Calculated properties

| compound | system | method | remark | energy relative to bulk rutile (P42/mnm) [meV per cation] |
|---|---|---|---|---|
| free-standing rutile (P42/mnm) TiO2(101) slab with 5 cation layers | clean slab | one-shot HSE06 on r2SCAN+rVV10 orbitals and geometries | not checked against measurements; these methods wrongly put other TiO2 phases below rutile | 361.9 |